Calculated properties

HSE06 gives rocksaline MgWN₂ an elastic Debye temperature of 717.4 K.

r²SCAN gives HfZrPtCo (space group F-43m, no. 216) an elastic Debye temperature of 249.8 K.